Simulation summary

| Compound | Symmetry | System | Functional | Mean isomer shift against Ru metal [mm/s] |
|---|---|---|---|---|
| Hf5TiRu4 | P4/mmm | 99Ru Mössbauer spectrum | DFT (r2SCAN) | -0.09 |
| Ru1 Y1 Zr1 | P-62m | 99Ru Mössbauer parameters | DFT (r2SCAN) | 0.23 |
| Ir1 Ru4 V5 | P4/mmm | 99Ru Mössbauer parameters | DFT (r2SCAN) | 0.11 |
| Ru3 Sc2 Si5 | Ibam | 99Ru Mössbauer parameters | DFT (r2SCAN) | -0.24 |
| Al6 Ge1 Ru5 | Immm | 99Ru Mössbauer parameters | DFT (r2SCAN) | -0.45 |
| Co1 Ru3 Si4 Sr2 | P-4m2 | 99Ru Mössbauer parameters | DFT (r2SCAN) | -0.28 |
| As4 Ru6 Y1 | P-6m2 | 99Ru Mössbauer parameters | DFT (r2SCAN) | -0.57 |
| Al6 Ni1 Ru5 | Immm | 99Ru Mössbauer parameters | DFT (r2SCAN) | -0.40 |
| YbZr2Ru3 | P4/mmm | 99Ru Mössbauer spectrum | DFT (r2SCAN) | -0.10 |
| Ru6 Ti1 V5 | Immm | 99Ru Mössbauer parameters | DFT (r2SCAN) | 0.06 |
| Ga1 Nb2 Ru3 | Cmmm | 99Ru Mössbauer parameters | DFT (r2SCAN) | -0.22 |
| CrRu4Al3 | P4/mmm | 99Ru Mössbauer spectrum | DFT (r2SCAN) | -0.28 |
| Ta2Ru5SnB2 | P4/mbm | 99Ru Mössbauer spectrum | DFT (r2SCAN) | -0.28 |
| ScRu3Ga2 | Cmmm | 99Ru Mössbauer spectrum | DFT (r2SCAN) | -0.45 |
| Hf1 Ru3 Sc2 | P4/mmm | 99Ru Mössbauer parameters | DFT (r2SCAN) | -0.11 |
| Ga8 Ru3 Y3 | Immm | 99Ru Mössbauer parameters | DFT (r2SCAN) | -0.39 |